Simulation summary

Zn3PBrI2 [Pm] | HSE | calculated smallest direct gap 2.964 eV
HfCu₂ [P6/mmm] | GGA-PBEsol | energy of formation -0.2 eV/atom
AuPS₂ [Cm] | r2SCAN+D3(BJ) | volume 22 Å³/atom
β-silicon nitride [P6₃/m], (0001) in-plane biaxial strain of +0.5% | TPSSh | calculated smallest direct gap 5.570 eV; vs measured: unstrained Si3N4 (c (cubic), Fd-3m): band gap = 4.8 eV
GaAl₂PSb₂ [P3m1] | GGA-PBEsol | volume 26 Å³/atom
HfZr3Nb2N6 [P-6m2] | GGA-PBEsol | lowest optical phonon at the zone centre (negative if imaginary) 71.34 cm⁻¹ | resistivity from phonons at 300 K (in the basal plane) 60.86 μΩ cm | resistivity from phonons at 300 K (along c) 21.20 μΩ cm | electron-phonon coupling constant λ 0.425 | electrons' mean free path at 300 K 4.502 nm
RuAsSe [P2₁/c] | PET-MAD-S 1.6 (machine-learned potential) (remark: without LO-TO splitting) | top optical phonon 287 cm-1
Sr₈RuRh₃ [Pm3̄m] | DFT-LDA | density of states within about 0.4 eV of the Fermi level 0.730 states/eV per atom